Computed values

Task: estimate the r2SCAN on HSE06 geometries result for Mo(i) in monoclinic HfO2 (charge -1, spin 1/2, about C1 symmetry, nucleus: O with 4 Hf at 2.16 to 2.25 Å, 3.04 Å from the atom with the most spin).
Answer: nuclear quadrupole coupling constant of ¹⁷O -0.61 MHz and Voronoi atomic spin population ρ 0.043 electrons